According to DFT (r2SCAN), Pt at the Mo(110)/bcc Ta(110) coincidence interface (substituting on the most open Mo site, one solute atom per 0.63 nm², matched at 9:8 surface cells, rotated by 19.5°, Ta strained by 1.1% and 1.1%) (remark: not checked against measurements; an idealized interface, with no sites tried inside the Ta; an atom of the conductor has entered the other material) has a solute binding energy relative to a substitutional site in bulk Mo, negative if bound of -1.46 eV. At the DFT (r2SCAN) level, Ge at the Mo(110)/TiN(111) coincidence interface with Ti-terminated TiN (one solute atom per 0.98 nm², matched at 14:13 surface cells, rotated by 0.8°, TiN strained by 0.2% and -2.7%) (remark: not checked against measurements; an idealized interface, with no sites tried inside the TiN) shows an impurity segregation energy from substitutional solution in bulk molybdenum, energetically most favourable site (negative if bound) of -0.63 eV. According to DFT (r2SCAN), Pb at the bcc Mo Σ9 (114)[1-10] symmetric tilt GB (substituting for Mo 2.1 Å from the boundary plane, one solute atom per 0.84 nm²) (remark: this method missed its lab check) has a solute binding energy relative to a substitutional site in bulk Mo, negative if bound of -0.98 eV. At the DFT (r2SCAN) level, interfacial Cr in the Mo(110)/Si3N4(0001) coincidence interface (beta polymorph of Si3N4) (substituting for Mo 1.2 Å from the interface plane, one solute atom per 1.05 nm², matched at 15:2 surface cells, rotated by 19.5°, Si3N4 strained by 3.6% and 1.5%) (remark: not checked against measurements; an idealized interface, with no sites tried inside the Si3N4) shows a solute binding energy relative to a substitutional site in bulk Mo, negative if bound of -0.59 eV. At the DFT (r2SCAN) level, tantalum segregated at the Mo(110)∥Si-terminated 3C-SiC(111) coincidence interface (substituting for Mo 3.1 Å from the interface plane, one solute atom per 0.84 nm², matched at 6:5 surface cells, rotated by 19.5°, SiC strained by 2.3% and 0.2%) (remark: not checked against measurements; an idealized interface, with no sites tried inside the SiC) shows a solute binding energy relative to a substitutional site in bulk Mo, negative if bound of 0.10 eV. According to DFT (PBEsol), Zn at the Mo/SiO2 coincidence phase boundary, (110) plane of Mo against the O-terminated (0001) plane of α-quartz SiO2 (one solute atom per 1.19 nm², matched at 17:6 surface cells, rotated by 4.7°, SiO2 strained by -0.9% and -4.3%) (remark: not checked against measurements; an idealized interface, with no sites tried inside the SiO2; the partner has distorted) has an impurity segregation energy from substitutional solution in bulk molybdenum, energetically most favourable site (negative if bound) of -1.11 eV.